First-principles data

When a defect pair of a N substitutional on C and a Si-site vacancy (N_C–V_Si) in 4H-SiC (hk configuration, C(h) and Si(k) sites, total magnetic moment 2 μ_B for q = -1 and 1 μ_B for q = -2) is calculated with HISS (remark: such barriers missed their lab check, and real ones can be far lower), the Marcus capture barrier (electron capture at charge -1) is 0.23 eV.